First-principles data

When ScFeGe [P-62m, hexagonal] is calculated with DFT (r2SCAN), the formation energy per atom is -0.58 eV atom⁻¹. We ran DFT (r2SCAN) on Gd<sub>3</sub>TcO<sub>7</sub> [Amm2, orthorhombic] and found that its formation energy per atom is -3.10 eV atom⁻¹. When AgCoF<sub>6</sub> [P-1, triclinic] is calculated with r2SCAN+U, the formation energy per atom is -1.59 eV atom⁻¹. We ran DFT (r2SCAN) on Ag2HgSiSe4 [I-42m] and found that its formation energy per atom is -0.32 eV atom⁻¹. When half-Heusler YPtBi is calculated with DFT (r2SCAN), the formation energy per atom is -1.17 eV atom⁻¹. When In2GeSe [I-42d] is calculated with DFT (r2SCAN), the formation energy per atom is -0.34 eV atom⁻¹. We ran r2SCAN+rVV10 on VSe<sub>5</sub> [Cmcm, orthorhombic] and found that its formation energy per atom is -0.42 eV atom⁻¹. We ran DFT (r2SCAN) on V<sub>3</sub>CAs [Cmcm, orthorhombic] and found that its formation energy per atom is -0.60 eV atom⁻¹. When RaSbO2Br [Cmcm] is calculated with r2SCAN+rVV10, the formation energy per atom is -2.19 eV atom⁻¹. We ran r2SCAN+U on BaMn<sub>2</sub>O<sub>4</sub> [P2<sub>1</sub>/m, monoclinic] and found that its formation energy per atom is -2.38 eV atom⁻¹. We ran DFT (r2SCAN) on BaNi<sub>2</sub>Si<sub>2</sub> [Cmcm, orthorhombic] and found that its formation energy per atom is -0.59 eV atom⁻¹. When HgCo<sub>2</sub>S<sub>4</sub> [Fd-3m, cubic] is calculated with r2SCAN+rVV10, the formation energy per atom is -0.44 eV atom⁻¹. When MnP-type NiGe is calculated with DFT (r2SCAN), the formation energy per atom is -0.27 eV atom⁻¹. Experimentally, NaF (Fm-3m) has a formation enthalpy of -576.6 kJ/mol, or -2.988 eV/atom (villiaumite). When villiaumite (NaF) is calculated with r2SCAN+rVV10, the formation energy per atom is -2.98 eV atom⁻¹. When 2H-CuAlO2 [P63/mmc] is calculated with r2SCAN+U+rVV10, the formation energy per atom is -2.38 eV atom⁻¹. We ran DFT (r2SCAN) on BaMg<sub>2</sub>(PO<sub>4</sub>)<sub>2</sub> [P-3, trigonal] and found that its formation energy per atom is -2.94 eV atom⁻¹. When Nb<sub>2</sub>Cr<sub>2</sub>C<sub>3</sub> [P4/mmm, tetragonal] is calculated with DFT (PBEsol), the formation energy per atom is -0.14 eV atom⁻¹. We ran DFT (r2SCAN) on half-Heusler YPdSb [F-43m, cubic] and found that its formation energy per atom is -1.24 eV atom⁻¹. When SbAs<sub>3</sub>Te<sub>6</sub> [P2<sub>1</sub>/m, monoclinic] is calculated with r2SCAN+rVV10, the formation energy per atom is -0.01 eV atom⁻¹. We ran DFT (r2SCAN) on BaAg<sub>3</sub>Al<sub>2</sub> [Cmcm, orthorhombic] and found that its formation energy per atom is -0.29 eV atom⁻¹. When Ba<sub>3</sub>Y<sub>2</sub>O<sub>6</sub> [I4/mmm, tetragonal] is calculated with DFT (r2SCAN), the formation energy per atom is -3.24 eV atom⁻¹. We ran r2SCAN+rVV10 on Ga3Te [R-3m] and found that its formation energy per atom is -0.01 eV atom⁻¹. When CaNi<sub>2</sub>GeSb [I4mm, tetragonal] is calculated with DFT (r2SCAN), the formation energy per atom is -0.54 eV atom⁻¹. When Rb<sub>2</sub>NiO<sub>2</sub> [I4/mmm, tetragonal] is calculated with r2SCAN+U, the formation energy per atom is -1.25 eV atom⁻¹.